Simulation summary

r2SCAN+U gives WBr2Cl in Fddd, No. 70 a formation energy of -0.79 eV per atom.

r2SCAN+rVV10 gives Na6Mg(SO4)4 in P21/c a formation energy of -2.06 eV per atom.

r2SCAN+rVV10 predicts that Sr2AgO2I in R-3m has a formation energy of -2.06 eV per atom.

r2SCAN meta-GGA gives Y2AgF7 in R-3m, No. 166 a formation energy of -3.76 eV per atom.

r2SCAN+D4 predicts that H6P2O5Cl2 in P1, No. 1 has a formation energy of -1.19 eV per atom.

r2SCAN meta-GGA gives Cu2HgSnTe4 in I-4, No. 82 a formation energy of -0.19 eV per atom.

DFT (PBE) gives LuHfS2 in P63/mmc a formation energy of -1.57 eV per atom.

r2SCAN meta-GGA predicts that Li2PaF7 in R3m, No. 160 has a formation energy of -3.64 eV per atom.

r2SCAN meta-GGA gives Ba2YGaPo5 in Cmc21 a formation energy of -1.30 eV per atom.

r2SCAN+rVV10 predicts that Si4C12ClF15 in P3 has a formation energy of -2.04 eV per atom.

HSE06 hybrid DFT gives RbAcS2 in P6_3/mmc, No. 194 a formation energy of -2.07 eV per atom.

r2SCAN+rVV10 gives Na3GdH6 in P2_1/c, No. 14 a formation energy of -0.27 eV per atom.